Interstitial F next to an O dopant on a F site in calcium difluoride (space group Fm$\bar{3}$m) (charge -1, C3v symmetry, local vibrational mode: the highest of 3, shared by the defect's O and F) was studied in RPBE at r2SCAN's lattice, where its harmonic wavenumber ν̃ equals 477 cm-1.
Within r²SCAN, a P dopant on an O site in wurtzite zinc monoxide (space group P6$_3$mc) (charge 0, Cs symmetry, local vibrational mode: the 2nd highest of 3, in a phonon gap) (remark: its lab check passed, but had no case like this; may depend on the cell's size and k-points) is found to have a harmonic wavenumber ν̃ of 333 cm-1.
Within RPBE at r2SCAN's lattice, a H interstitial next to a Nb dopant on a Zr site in m-zirconium(IV) oxide (charge +1, C1 symmetry, local vibrational mode: the highest of 2, mainly a stretch of O-H) is found to have a harmonic wavenumber ν̃ of 3401 cm-1.
Within PBEsol, the band of the Ga-O stretch of OH bonded to Ga (the lower in wavenumber of 2 such; one mode per cell) at the reacting site before the step O-H* + TiCl4 → O-TiCl3* + HCl on a-InGaZnO$_4$ terminated by OH at an areal density of 6.9 nm⁻² (A$_{cell}$ = 1.2 nm²) (remark: such values missed their lab check in r2SCAN+rVV10; one small patch, and a learned potential made the glass) is found to have a band position (harmonic approximation) of 605 cm-1.
Within rev-vdW-DF2, the band of the Si-O stretch of OH bonded to Si (mixed with the bend of OH bonded to Si; motion of the slab's own bonds; the lower in wavenumber of 2 such; 2 modes per cell) at the reacting site after the step La-O-H* + HfCl4 → La-O-HfCl3* + HCl (earlier: LaCp3 binds at O-H and loses Cp as CpH, then H2O replaces the grafted group's Cp with OH, releasing CpH (twice)) on α-cristobalite SiO2(101) with 4.9 single silanols per nm² (1.6 nm² cell) (remark: such values missed their lab check in r2SCAN+rVV10; the product may have lower forms) is found to have an intensity-weighted average harmonic wavenumber of 883 cm-1.
Within PBEsol at r2SCAN's lattice, interstitial N next to a B dopant on an Al site in wurtzite aluminium nitride (space group P6$_3$mc) (charge +1, Cs symmetry, local vibrational mode: the highest of 2, mainly a stretch of N-N) (remark: the ground state's spin is unsure) is found to have a harmonic wavenumber ν̃ of 1454 cm-1.
Al on Sn's site next to N on O's site in rutile SnO2 (space group P42/mnm) (charge +4, C1 symmetry, local vibrational mode: the 4th highest of 6 found about its light atoms) was studied in r²SCAN (remark: its lab check passed, but had no case like this; the defect has a further local mode, which wasn't calculated), where its harmonic wavenumber ν̃ equals 821 cm-1 and its harmonic vibrational frequency with the defect's ¹⁴N replaced by ¹⁵N equals 816 cm-1.
Within rev-vdW-DF2, the band of the symmetric Hf-N stretch of NH bonded to two Hf and Mo (mixed with the antisymmetric Hf-O stretch of O bonded to two Hf and Mo; one mode per cell) at the reacting site after the step N-H* + MoO2Cl2 → N-MoO2Cl* + HCl on aminated m-HfO$_2$(001) (bridging NH$_2$: 3.8 nm⁻², bridging OH: 3.8 nm⁻²) (A$_{cell}$ = 1.1 nm²) (remark: such values missed their lab check in r2SCAN+rVV10; the product may have lower forms; less sure, as it couples to atoms that were held) is found to have a band position (harmonic approximation) of 488 cm-1.
Within r²SCAN, a Mg dopant on a Ga site next to a Ge dopant on a Ga site in hexagonal gallium mononitride (charge 0, C1 symmetry, local vibrational mode: the 4th highest of 4, in a phonon gap) (remark: its lab check passed, but had no case like this) is found to have a harmonic wavenumber ν̃ of 365 cm-1 and an ω$_{harm}$ (²⁶Mg substituted for ²⁴Mg at the defect Mg) of 360 cm-1.
Within PBEsol, the band of the symmetric Si-C stretch of CH3 bonded to Si (one mode per cell) at the reacting site after the step SiMe3(NMe2) → SiMe3* + NMe2* on bare hexagonal La$_2$O$_3$(0001) (A$_{cell}$ = 1.2 nm²) (remark: such values missed their lab check in r2SCAN+rVV10; the product may have lower forms) is found to have a band position (harmonic approximation) of 601 cm-1.
The band of the umbrella of CH3 bonded to N (mixed with the antisymmetric deformation of CH3 bonded to N; 7 modes per cell) at the reacting site after the step Ti(NMe2)4 → Ti(NMe2)3* + NMe2* on Ru(0001) with no preadsorbed species (A$_{cell}$ = 1.0 nm²) was studied in r2SCAN+rVV10 (remark: such values missed their lab check in r2SCAN+rVV10; the product may have lower forms), where its intensity-weighted average harmonic wavenumber equals 1432 cm-1 and its ω$_{harm}$ (D in place of H) equals 1080 cm-1.
A Sn dopant on a Ga site next to a C dopant on an As site in zinc-blende gallium monoarsenide (space group F$\bar{4}$3m) (charge 0, C3v symmetry, local vibrational mode: the highest of 2, 2-fold degenerate) was studied in RPBE at r2SCAN's lattice, where its harmonic mode frequency ω (64-site supercell, Brillouin zone sampled at one point) equals 567 cm-1.